Computed values

Crystal & Case & Method & Remark & Core-level C 1s binding-energy shift (relative to C bonded to 2 H, C and S in gaseous BuSH) [eV] & Initial-state part of the C 1s shift (relative to C bonded to 2 H, C and S in gaseous BuSH) [eV] & Final-state (screening) part of the C 1s shift (relative to C bonded to 2 H, C and S in gaseous BuSH) [eV] \\
\hline
amorphous SiO2 with 4.1 OH per nm² & C atom (in a molecule with no bond to the surface; bonded to 2 H, C and S) of intact adsorbed BuSH, coverage 0.69 per nm² & r2SCAN ΔSCF on r2SCAN+rVV10 geometries & not checked against measurements; one small patch, and a learned potential made the glass; the surface is metastable, as it has a lower form & 0.02 & 0.75 & -0.73 \\